Computed values

gaseous Mo(NH3)⁺, sextet, cation of: amminemolybdenum | ωB97X-D3(BJ) | interatomic distance d(Mo-N) 2.235 Å
gaseous Mo(NMe2)⁻, quintet, anion of: (dimethylamido)molybdenum | ωB97X-D3(BJ) | interatomic distance d(Mo-N) 2.018 Å
the gas-phase ligand exchange MoCl4 + SiH3N(CH3)2 → Mo(N(CH3)2)Cl3 + SiH3Cl | ωB97X-D3(BJ) | Mo-N bond length in the first product (bond formed by the reaction) 1.86 Å | BO_Mayer(Mo–N) of the new bond in product 1 1.20 | Hirshfeld partial charge on the Mo atom of the first product 0.61 e | newly formed Si–Cl bond distance in product 2 2.05 Å | Mayer bond order of the new Si-Cl bond in the second product 1.13 | Hirshfeld charge of the silicon atom in the second product 0.34 e
gas-phase reaction MoF6 + SiH3NHSiH3 → Mo(N(SiH3)2)F5 + HF, second reactant: a molecular model of an imide bridge; surface modeled: silicon nitride | ωB97X-D3(BJ) | Mo-N bond length in the first product (bond formed by the reaction) 1.88 Å | BO_Mayer(Mo–N) of the new bond in product 1 1.24 | Hirshfeld partial charge on the Mo atom of the first product 1.07 e | newly formed H–F bond distance in product 2 0.93 Å | Mayer bond order of the new H-F bond in the second product 0.97
gaseous Mo(NH2)3, name: triamidomolybdenum | ωB97X-D3(BJ) | central atom–ligand distance d(Mo–N) 1.959 Å | ∠N–Mo–N 120 deg
the gas-phase ligand exchange Mo((CH3)3CN)2(N(CH3)2)2 + Si2H6 → MoH((CH3)3CN)2(N(CH3)2) + CH3N(CH3)SiH2SiH3 | ωB97X-D3(BJ) | Mo–N bond distance (reacting bond, first reactant) 1.96 Å | Mayer bond order of the first reactant's reacting molybdenum–nitrogen bond 0.81 | Hirshfeld charge of Mo in the first reactant 0.76 e | reacting Si-H bond distance in reactant 2 1.49 Å | second-reactant Mayer bond order for the Si–H bond that undergoes reaction 0.95 | Hirshfeld charge of the reacting Si atom in the second reactant 0.2 e
the gas-phase ligand exchange MoF6 + Al(N(CH3)2)3 → Mo(N(CH3)2)F5 + Al(N(CH3)2)2F | ωB97X-D3(BJ) | Mo-N bond length in the first product (bond formed by the reaction) 1.89 Å | BO_Mayer(Mo–N) of the new bond in product 1 1.25 | Hirshfeld partial charge on the Mo atom of the first product 1.03 e | newly formed Al–F bond distance in product 2 1.66 Å | Mayer bond order of the new Al-F bond in the second product 1.05 | Hirshfeld charge of the aluminum atom in the second product 0.64 e
the product complex of the gas-phase ligand exchange Mo(N(CH3)2)4 + SiH2Cl2 → Mo(N(CH3)2)3Cl + SiH2ClN(CH3)2, singlet | ωB97X-D3(BJ) | scissile Mo–N bond distance 2.34 Å | Mayer bond order of the Mo–N bond broken in the reaction 0.35 | scissile Si–Cl bond distance 4.70 Å | Mayer bond order of the Si–Cl bond broken in the reaction 0.00 | Mo–Cl separation for the bond created by the reaction 2.33 Å | MBO(Mo–Cl) for the bond formed during the reaction 1.01
gas-phase reaction MoO2Br2 + Si(NH2)(OSiH3)3 → MoO2(NH2)Br + SiBr(OSiH3)3, second reactant: a molecular model of an amino group on oxide; surface modeled: silicon oxynitride | ωB97X-D3(BJ) | Mo-N bond length in the first product (bond formed by the reaction) 1.91 Å | BO_Mayer(Mo–N) of the new bond in product 1 1.11 | Hirshfeld partial charge on the Mo atom of the first product 0.88 e | newly formed Si–Br bond distance in product 2 2.22 Å | Mayer bond order of the new Si-Br bond in the second product 1.08 | q_Hirshfeld(Si) at the reaction site in the second product 0.55 e
gaseous Mo(NtBu)⁺, quartet, cation of: (tert-butylimido)molybdenum | ωB97X-D3(BJ) | interatomic distance d(Mo-N) 1.662 Å
gas-phase reaction MoOF4 + cyclo[NHSiH2NHSiH2] → MoO(cyclo[NSiH2NHSiH2])F3 + HF, second reactant: a molecular model of a silazane ring of two Si; surface modeled: silicon nitride | ωB97X-D3(BJ) | Mo-N bond length in the first product (bond formed by the reaction) 1.87 Å | BO_Mayer(Mo–N) of the new bond in product 1 1.14 | Hirshfeld partial charge on the Mo atom of the first product 1.04 e | newly formed H–F bond distance in product 2 0.93 Å | Mayer bond order of the new H-F bond in the second product 0.97